First-principles data

Formula & Theory & Remark & Ead, free-atom reference (negative for exothermic adsorption) [eV] \\
\hline
a single Pt adatom on Pt(111) under 1.5% of biaxial tension & r2SCAN+rVV10 & this method missed its lab check on metal adatoms; the slab's magnetism may be an artefact & -4.975 \\
isolated O adatom on the bare RuO2(110) surface & r2SCAN+rVV10 & not checked against measurements; the slab's magnetism may be an artefact & -3.967 \\
a single Rh adatom on Si(100)-(2×1), with one H on each dimer atom & HSE06+D3(BJ)//r2SCAN+rVV10 & the same calculation in r2SCAN+rVV10 missed its lab check on metal adatoms; the adatom is metastable, as it's lower once it enters or rearranges the surface; it lies within the top layers, so is no ordinary adatom & -4.258 \\
a single F adatom on bare rutile TiO2(110) & r2SCAN+rVV10 & not checked against measurements; may depend on the cell and k-mesh; depends on the slab's thickness & -2.516 \\
a single Ge adatom on Mg(0001) & DFT-PBEsol & not checked against measurements & -3.413 \\
single zirconium atom on the (211) face of molybdenum & DFT-PBEsol & the same calculation in r2SCAN+rVV10 missed its lab check on metal adatoms & -7.292 \\
individual cobalt adatom on a two-monolayer pseudomorphic molybdenum film on Ru(0001) & RPBE & the same calculation in r2SCAN+rVV10 missed its lab check on metal adatoms; functionals disagree on its spin; the added element's arrangement is assumed & -3.806 \\
single Ti adatom on one-layer MoSe2 & rev-vdW-DF2 & the same calculation in r2SCAN+rVV10 missed its lab check on metal adatoms; a closer site of lower spin may have been missed & -2.187 \\
isolated B adatom on the bare NiAl(110) surface & rev-vdW-DF2 & not checked against measurements & -5.386 \\
a single In adatom on bare θ-TaN(0001), ending in Ta & r2SCAN+rVV10 & this method missed its lab check on metal adatoms; the program warned about an electronic state; the slab's magnetism may be an artefact & -3.477 \\
single iridium atom on the (100) face of nickel & RPBE & the same calculation in r2SCAN+rVV10 missed its lab check on metal adatoms & -5.272 \\
isolated Pb adatom on a 1T-PtS2 monolayer & DFT-PBEsol & the same calculation in r2SCAN+rVV10 missed its lab check on metal adatoms & -1.859 \\
a single Na adatom on bare InAs(110) & rev-vdW-DF2 & the same calculation in r2SCAN+rVV10 missed its lab check on metal adatoms & -1.469 \\
single Co atom adsorbed on Rh(111) at a biaxial strain of −3% & RPBE & the same calculation in r2SCAN+rVV10 missed its lab check on metal adatoms & -3.112 \\
single iron atom on the (100) face of tantalum & RPBE & the same calculation in r2SCAN+rVV10 missed its lab check on metal adatoms; functionals disagree on its spin & -4.465 \\
isolated Cr adatom on the bare MgO(100) surface & HSE06+D3(BJ)//r2SCAN+rVV10 & the same calculation in r2SCAN+rVV10 missed its lab check on metal adatoms & -0.782 \\